Computed values

PBEsol on HSE06 geometries run on cassiterite (SnO2), N–Zn defect pair (N_O–Zn_Sn), charge +2, spin 1/2, about C1 symmetry, nucleus: Sn with 6 O at 2.03 to 2.30 Å, 3.34 Å from the atom with the most spin (remark: the isotropic part lacks core polarization) finished: isotropic ¹¹⁹Sn hyperfine coupling a = -128 MHz, axial ¹¹⁹Sn hyperfine coupling b (A∥ = a + 2b) = -3.77 MHz